Computed values

ZnInGaO₄ (space group R3m, rhombohedral), Liᵢ, ordered model, charge +1, no free-carrier scattering, averaged over directions by PBEsol (partly with r²SCAN force constants) + T-matrix and Boltzmann transport (remark: the same calculation in r2SCAN missed its lab check on dopants that give free carriers; the defect's scattering is probably a little low; the real, disordered material conducts heat much less well) → defect concentration nd that lowers κL by 10% at 300 K 7.9e+19 cm^-3